First-principles data

Within MACE-MPA-0+D3(BJ) (machine-learned potential), a 2D slab of BiSbTe3 (under an in-plane biaxial strain of +1%) (remark: without LO-TO splitting) is found to have a highest-frequency Γ mode without LO–TO splitting of 179 cm⁻¹. TaNi2 in I4/mmm (+2.25% biaxial strain in the (100) plane, other dimensions held) was studied in PBE (remark: without LO-TO splitting), where its highest-frequency Γ mode without LO–TO splitting equals 225 cm⁻¹. ScAu2 in I4/mmm was studied in PBEsol (remark: without LO-TO splitting), where its highest-frequency Γ mode without LO–TO splitting equals 219 cm⁻¹. Within GFN1-xTB (tight binding), ordered Sn0.25Si0.25Ge0.5 in P-4m2 (+2.4% [001] uniaxial strain) (remark: without LO-TO splitting) is found to have a highest-frequency Γ mode without LO–TO splitting of 325 cm⁻¹. BaSc2TiO6 in R32 was studied in MACE-MPA-0 (machine-learned potential) (remark: without LO-TO splitting), where its highest-frequency Γ mode without LO–TO splitting equals 731 cm⁻¹. Within EAM (force field), Fe2CoNi in R3m (remark: without LO-TO splitting) is found to have a highest-frequency Γ mode without LO–TO splitting of 293 cm⁻¹. PbZnSSe in R3m was studied in MACE-MPA-0 (machine-learned potential) (remark: doubtful: it relaxed to a cell whose proportions differ from the given one's by over 8%; without LO-TO splitting), where its highest-frequency Γ mode without LO–TO splitting equals 233 cm⁻¹. scandium orthotantalate in P-4m2 was studied in PET-OMat-S (machine-learned potential) (remark: without LO-TO splitting), where its highest-frequency Γ mode without LO–TO splitting equals 661 cm⁻¹.